First-principles data

Within DFT (PBEsol), KCu3S2 (#12) is found to have an enthalpy of formation of -0.50 eV per atom. Within PET-OMat-S+D3(BJ) (machine-learned potential), MgZnBi4O12 (#6) ((001)-plane biaxial strain: +0.8%) is found to have a strain energy of 1.103 meV/atom and an average of the two in-plane principal stresses (tension taken as positive) of 1.552 GPa.